{"compound": "amorphous InGaZnO4 (cooled at 270 K/ps)", "system": "O atom (bonded to 1 In, 1 Ga and 2 Zn; 3.02 Å from the defect) at interstitial H (charge +1; as a hydroxyl; nearest metals Zn at 2.5 Å, Zn at 2.5 Å, In at 2.7 Å, Ga at 3.0 Å and Ga at 3.0 Å)", "method": "r2SCAN meta-GGA", "remark": "such values missed their lab check; a learned potential made the glass", "electric quadrupole coupling constant C_Q of the O-17 nucleus [MHz]": 2.60, "ηQ": 0.32}